First-principles data

* hexagonal W₂MoReS₈ (P6̄m2), sheared by +1.5% between the [11̄00] and [0001] axes: r2SCAN magnetization M 0.07 μB per atom
* orthorhombic Fe₅Co₂ (Fmmm), +2.4% equibiaxial strain in (001): PBEsol magnetization M 2.28 μB per atom
* rhombohedral CrFe₃Si₄ (R3): PBEsol magnetization M 0.17 μB per atom
* monoclinic NbTi₂VO₈ (Cm): r²SCAN+rVV10 magnetization M 0.17 μB per atom